With DFT (r2SCAN), we obtain for sulvanite-type copper tantalum sulfide [P4̄3m, No. 215] a direction-averaged CLTE at room temperature (full QHA with r2SCAN) of 15.4 10⁻⁶/K and a fraction of the positive thermal expansion cancelled by negative-Grüneisen phonons at room temperature (r2SCAN) of 4 %.

Calculations on Ta₂VSiC [Cmcm, No. 63] with r²SCAN, from the optical spectrum yield an intraband plasma energy ħω_p of 3.80 eV.